Calculations on a (100) surface slab of BeTl<sub>2</sub>SiTe<sub>4</sub> (thickness ≈ 8 Å, indices referred to the ordered cell, Se substituted for the outermost Te) with HSE06 yield an E<sub>vac</sub> − E<sub>CBM</sub> of 4.88 eV.
Calculations on I substituting for S (site 2 of 3) in K3HWOS4 in Pmn21 (1 in 16) with PBE0 yield a theoretical ε(lowest unoccupied) − ε(highest occupied) of 2.280 eV, a cell spin magnetic moment of 1 μB and a highest spin magnetic moment among all atomic sites of 0.307 μB.
With TASK, we obtain for TaSn<sub>4</sub>S<sub>6</sub>Se<sub>4</sub> in P3m1, trigonal a density of states within about 0.4 eV of the Fermi energy of 0.157 states/eV per atom.
Calculations on the (001) surface of cadmium diarsenide (CdAs<sub>2</sub>) in P4<sub>1</sub>2<sub>1</sub>2, tetragonal (film thickness 20.6 Å) with HSE06 yield an ionisation energy of 4.89 eV.
Calculations on Sc<sub>5</sub>Pd<sub>4</sub>Au(101) surface in P4/mmm, tetragonal (film thickness 12.8 Å) with HSE06 yield a work function of 3.60 eV.
Calculations on Ca<sub>2</sub>CdSb<sub>2</sub>(100) surface in Pnma, orthorhombic (film thickness 10.7 Å) with AM05 (remark: doubtful: it includes the strain energy of another functional's geometry) yield a specific surface energy of 0.46 J/m².
Calculations on a neutral Ni-on-Si antisite (site 2 of 2) in HfTi3Ni4Si4 in P-43m (24-atom cell) with r2SCAN (remark: doubtful) yield a cell spin magnetic moment of 0.469 μB and a highest spin magnetic moment among all atomic sites of 0.291 μB.
Calculations on aluminum-site rhenium (next to 1 N) in Al<sub>6</sub>C<sub>3</sub>N<sub>2</sub> in R-3m, rhombohedral (1 out of 24) with PBEsol (remark: doubtful: the moment doesn't fit the electron count, so bands are partly filled on this k-mesh) yield a cell spin magnetic moment of 0.621 μB and a highest spin magnetic moment among all atomic sites of 0.073 μB.
With LDA, we obtain for a 2D slab of ordered Sn<sub>0.5</sub>Ge<sub>0.5</sub>Se a theoretical largest gap near E<sub>F</sub> of 0.777 eV and a theoretical ε(lowest unoccupied) − ε(highest occupied) of 0.777 eV.
With PET-OMat-S (machine-learned potential), we obtain for CoAu<sub>8</sub> in I4/mmm, tetragonal (remark: not the ground state) a volume of 17.3 Å^3/atom.
Calculations on tellurium-site bismuth (site 2 of 2) in TaTe<sub>2</sub>H in R3m, rhombohedral (1 out of 32) with PBEsol (remark: doubtful: it includes the strain energy of another functional's geometry) yield a substitution energy E<sub>sub</sub> of 1.64 eV.
Calculations on Ti<sub>5</sub>WRu<sub>4</sub>(101) surface in P4/mmm, tetragonal (film thickness 9.0 Å) with r2SCAN+SOC yield a density of states within about 0.2 eV of the Fermi energy of 0.580 states/eV per atom.
With PBEsol, we obtain for La<sub>2</sub>Pt<sub>3</sub>AgGe<sub>4</sub> in C222, orthorhombic a density of states within about 0.4 eV of the Fermi energy of 0.467 states/eV per atom.
Calculations on Sr<sub>2</sub>Ru<sub>3</sub>O<sub>8</sub> in C2/m, monoclinic with AM05 (remark: doubtful: it includes the strain energy of another functional's geometry) yield a formation energy per atom of -1.63 eV atom⁻¹.
Calculations on yttrium-site zirconium in Y<sub>2</sub>RuFe<sub>3</sub> in P6<sub>3</sub>/mmc, hexagonal (1 out of 12) with PBEsol yield a cell parameter a of 5.023 Å, a unit cell dimension c of 8.532 Å, an average distance from the dopant site to its 16 nearest neighbors of 2.984 Å and a relative change in volume per atom of -0.689 %.
With MACE-MPA-0 (machine-learned potential), we obtain for gallium-site germanium (site 3 of 3) in ordered In<sub>0.125</sub>Ga<sub>0.5</sub>Al<sub>0.375</sub>P in Pm, monoclinic (1 out of 8) a substitution energy E<sub>sub</sub> of 1.28 eV.
With PBEsol, we obtain for a neutral oxygen monovacancy (next to 2 Sb and 1 V) in SbVO<sub>4</sub> in I4<sub>1</sub>md, tetragonal (24-atom cell, μ<sub>i</sub> = μ<sub>i</sub>(pure element)) an E<sub>form</sub> of 2.50 eV.
Calculations on Zr<sub>4</sub>C<sub>2</sub>SbAs in P-6m2, hexagonal with r2SCAN-L yield a density of states within about 0.4 eV of the Fermi energy of 0.470 states/eV per atom.
With HISS, we obtain for Zr<sub>6</sub>Ti<sub>12</sub>O(11-20) surface in R-3m, rhombohedral (film thickness 9.0 Å) (remark: doubtful: it includes the strain energy of another functional's geometry) a specific surface energy of 1.92 J/m².
Calculations on a (110) film of Ti2NbCo (about 8 Å thick (on the ordered crystal's own axes), with Ni for the outermost Co) with BEEF-vdW yield a work function of 4.29 eV.
Calculations on Pt2Cu13 in P-1 with EAM (force field) yield a lowest optical-branch frequency at the BZ center (negative for an imaginary mode) of 86.22 cm⁻¹.
With HSE06, we obtain for As substituting for P in BaThP2O8 in C2/c (1 in 8) a theoretical largest gap near E<sub>F</sub> of 7.172 eV and a theoretical ε(lowest unoccupied) − ε(highest occupied) of 7.172 eV.
With vdW-DF-C09, we obtain for BaCuSn<sub>2</sub>(001) surface in Cmcm, orthorhombic (film thickness 9.2 Å) a work function of 3.49 eV.
With sX-LDA, we obtain for a neutral tellurium-on-indium antisite in a sheet of InSb<sub>2</sub>Te<sub>4</sub> (28-atom host supercell) a work function of 4.90 eV.
Calculations on arsenic on a lattice site (11-fold site) in titanium (Ti) in P6/mmm, hexagonal (1 out of 36) with HISS yield a density of states within about 0.4 eV of the Fermi energy of 0.561 states/eV per atom.
Calculations on germanium-site zinc in cristobalite-like germanium diselenide in I-42d, tetragonal (10% Zn-doped) with HSE06 (remark: doubtful: the k-mesh, or the interpolation on it, may be too coarse) yield a cell spin magnetic moment of 0.251 μB and a highest spin magnetic moment among all atomic sites of 0.039 μB.
Calculations on Zn<sub>2</sub>In<sub>2</sub>O<sub>5</sub>(11-20) surface in R3m, rhombohedral (film thickness 3.4 Å) with r2SCAN+D3(BJ)-ATM yield an E<sub>vac</sub> − E<sub>CBM</sub> of 4.50 eV.
Calculations on a neutral zinc monovacancy (site 2 of 5) in CdZn<sub>5</sub>O<sub>6</sub> in Cm, monoclinic (24-atom host supercell) with B3PW91 yield a theoretical largest gap near E<sub>F</sub> of 1.228 eV, a theoretical ε(lowest unoccupied) − ε(highest occupied) of 0.000 eV, a cell spin magnetic moment of 2 μB and a highest spin magnetic moment among all atomic sites of 0.414 μB.
With r2SCAN, we obtain for Mo<sub>3</sub>Al<sub>8</sub>(100) surface in C2/m, monoclinic (film thickness 9.0 Å) a mean nearest-neighbor separation of 2.617 Å, a z<sub>max</sub> − z<sub>min</sub> of the slab's atomic positions of 8.462 Å and a shortest interatomic distance of 2.556 Å.
With PBEsol, we obtain for germanium-site silicon in Mn<sub>2</sub>FeGeN in I4/mcm, tetragonal (1 out of 8) a density of states within about 0.4 eV of the Fermi energy of 0.986 states/eV per atom, a spin polarization near the Fermi level of -4.72 % and a highest spin magnetic moment among all atomic sites of 0.486 μB.
Calculations on V<sub>4</sub>W<sub>3</sub>Mn(110) surface in P4/mmm, tetragonal (film thickness 10.6 Å) with SCAN+rVV10 yield a work function of 4.91 eV.
Calculations on germanium-site aluminum (site 1 of 2) in Ge<sub>2</sub>BiGaTe<sub>5</sub> in R3m, rhombohedral (25% Al-doped) with r2SCAN yield a density of states within about 0.4 eV of the Fermi energy of 0.286 states/eV per atom.